First-principles data

Task: estimate the r2SCAN result for Ni8PSr2 (Amm2).
Answer: modulus of rigidity (G) 54 GPa and modulus of elasticity 140 GPa

Q: What does r2SCAN give for eta-carbide CMn3Mo3?
A: The modulus of rigidity (G) is 125 GPa and the modulus of elasticity is 305 GPa.

Task: estimate the r2SCAN result for Fe5Sn7 (I4mm).
Answer: modulus of rigidity (G) 39 GPa and modulus of elasticity 98 GPa

Task: estimate the r²SCAN+rVV10 result for MgGa2GeN4 (Pmn21).
Answer: modulus of rigidity (G) 101 GPa and modulus of elasticity 257 GPa

Task: estimate the r2SCAN result for As2Cu4K (R-3m).
Answer: modulus of rigidity (G) 22.2 GPa and modulus of elasticity 59 GPa

Task: estimate the r²SCAN+U+rVV10 result for Tutton salt Rb2Cu(SO4)2·6H2O.
Answer: modulus of rigidity (G) 10 GPa and modulus of elasticity 28 GPa

Q: What does r2SCAN give for O-form phosphorus pentoxide?
A: The modulus of rigidity (G) is 25 GPa and the modulus of elasticity is 64 GPa.
As measured, P2O5 (amorphous) has a shear modulus of 12.1 GPa and a Young's modulus of 31.3 GPa (293 K).

Task: estimate the r2SCAN result for NaO3W (Pm-3m).
Answer: modulus of rigidity (G) 114 GPa and modulus of elasticity 294 GPa

Q: What does r2SCAN give for CrCu6O8 (Fm-3m)?
A: The modulus of rigidity (G) is 40 GPa and the modulus of elasticity is 111 GPa.

Q: What does r2SCAN give for GeNiZr (Pnma)?
A: The modulus of rigidity (G) is 90 GPa and the modulus of elasticity is 228 GPa.

Task: estimate the r²SCAN+rVV10 result for AgGaO8S2 (C2/m).
Answer: modulus of rigidity (G) 33 GPa and modulus of elasticity 85 GPa

Task: estimate the r2SCAN result for Ni3CuN (Pm-3m).
Answer: modulus of rigidity (G) 81 GPa and modulus of elasticity 216 GPa

Q: What does r²SCAN+rVV10 give for AsCl5Rb2 (P2_1/c)?
A: The modulus of rigidity (G) is 7 GPa and the modulus of elasticity is 19 GPa.

Q: What does r2SCAN give for beta-cesium sulfate?
A: The modulus of rigidity (G) is 13 GPa and the modulus of elasticity is 33 GPa.

Q: What does r2SCAN give for B2CoFe2 (P4/mbm)?
A: The modulus of rigidity (G) is 156 GPa and the modulus of elasticity is 386 GPa.

Q: What does r2SCAN give for Co3Mn5 (Cmmm)?
A: The modulus of rigidity (G) is 99 GPa and the modulus of elasticity is 243 GPa.

Q: What does r²SCAN+rVV10 give for cesium hexafluoroscandate (P2_1/c) (ISPIN = 1)?
A: The modulus of rigidity (G) is 7.3 GPa and the modulus of elasticity is 20.5 GPa.

Task: estimate the r2SCAN result for B2NbNi (Pnma).
Answer: modulus of rigidity (G) 188 GPa and modulus of elasticity 463 GPa

Task: estimate the r²SCAN+U result for FeO5SbSr (Pbam).
Answer: modulus of rigidity (G) 60 GPa and modulus of elasticity 155 GPa

Q: What does r2SCAN give for CTeY2 (R-3m)?
A: The modulus of rigidity (G) is 60 GPa and the modulus of elasticity is 148 GPa.

Task: estimate the r2SCAN result for C2TaTi (R-3m).
Answer: modulus of rigidity (G) 223 GPa and modulus of elasticity 536 GPa

Q: What does r2SCAN give for MoNiSi (Pnma)?
A: The modulus of rigidity (G) is 102 GPa and the modulus of elasticity is 268 GPa.

Task: estimate the r2SCAN result for stannite CuZn2InS4 (I-42m).
Answer: modulus of rigidity (G) 31 GPa and modulus of elasticity 83 GPa

Q: What does r²SCAN+rVV10 give for ScIn3S6 (R3)?
A: The modulus of rigidity (G) is 30 GPa and the modulus of elasticity is 81 GPa.